We ran r²SCAN on a (123)-oriented surface of scheelite-type lutetium orthovanadate (space group No. 88) and found that its surface formation energy is 1.1 J/m².
We ran the study of a defect (r2SCAN+rVV10, against HSE06's band edges, with one trapped carrier's self-interaction removed) on Na on Cd's site in Cd3BeSe4 (space group P-43m) and found that its defect formation energy (DFE) with E_F at the center of the band gap, under defect-favoring growth conditions is 0.53 eV.
When PrRh2Ge2 (space group I4/mmm) is calculated with r²SCAN, the shear modulus is 72 GPa and the Young's modulus (Y) is 182 GPa.
When Ca4CoO6 (space group R-3c) (double counting: following, kelvin: 600) is calculated with r2SCAN+DMFT at 600 K, the magnetic-ion contribution to the states at the poorer edge of the DMFT gap (0 if there is no gap or a wide band sets it) is 67 %.
We ran r²SCAN on a (111)-oriented surface of C-type dysprosium oxide (remark: 4f levels left out) and found that its ionization potential (IP) is 5.7 eV.
We ran r²SCAN on orthorhombic CePd3In2 (space group No. 62) and found that its shear modulus is 31 GPa and its Young's modulus (Y) is 85 GPa.
We ran r²SCAN on a (102)-oriented surface of tetragonal YRuIn5 (space group No. 123) and found that its surface formation energy is 1.0 J/m².
When orthorhombic Gd7Pt2Te2 (space group No. 44) is calculated with r2SCAN+rVV10, the crystallographic density D_x is 9.46 g cm⁻³, the energy above the lowest-energy combination of other phases is 3 meV/atom, the atomisation energy per atom is 5.39 eV per atom and the electronic density of states at the Fermi level N(E_F) is 0.61 per eV per atom.